Simulation summary

With PBEsol, we obtain for a neutral Mo interstitial in MoP (P3m1) (36-atom cell) a max. displacement of host atoms of 1.997 angstrom. Calculations on a neutral oxygen interstitial (O$_\text{i}$) in fcc indium (27-atom cell) with PBE yield a max. displacement of host atoms of 0.166 angstrom. Calculations on neutral interstitial tellurium (Te$_\text{i}$) in trigonal ordered MoS$_{0.5}$SeTe$_{0.5}$ (P3m1) (24-atom cell) with PBE+D3(BJ) yield a max. displacement of host atoms of 2.829 angstrom. With PBE, we obtain for a neutral Sb interstitial in MnPtSb (F-43m) (24-atom cell) a max. displacement of host atoms of 2.562 angstrom. Calculations on a neutral lithium interstitial (Li$_\text{i}$) in α-quartz silicon dioxide (27-atom cell) with PBE yield a max. displacement of host atoms of 0.147 angstrom. Calculations on a neutral nitrogen interstitial (N$_\text{i}$) in tetragonal Zr$_2$Zn (I4/mmm) (27-atom cell) with LDA yield a max. displacement of host atoms of 0.113 angstrom. With PBE, we obtain for neutral interstitial thallium (Tl$_\text{i}$) in corundum-type thallium sesquioxide (30-atom cell) a max. displacement of host atoms of 2.404 angstrom. Calculations on a neutral oxygen interstitial (O$_\text{i}$) in monoclinic ordered ZnSe$_{0.5}$Te$_{0.5}$ (Cm) (under -1.5% of biaxial strain in the (11-20) plane, 32-atom cell) with PBEsol yield a max. displacement of host atoms of 0.538 angstrom. With r2SCAN, we obtain for a neutral copper interstitial (Cu$_\text{i}$) in zinc-blende indium(III) nitride (32-atom cell) a max. displacement of host atoms of 0.118 angstrom. With PBE, we obtain for neutral interstitial palladium (Pd$_\text{i}$) in half-Heusler PdYSb (24-atom cell) a max. displacement of host atoms of 0.067 angstrom. With r²SCAN+D3(BJ), we obtain for a neutral hydrogen interstitial (H$_\text{i}$) in trigonal ordered In$_{0.25}$Ga$_{0.75}$Te$_{0.5}$S$_{0.5}$ (P3m1) (32-atom cell) a max. displacement of host atoms of 0.649 angstrom. With PBEsol, we obtain for a neutral bromine antisite on the iodine site (Br$_\text{I}$) in orthorhombic CaCsI$_2$Br (Pmmm) (30-atom cell) a max. displacement of host atoms of 0.113 angstrom.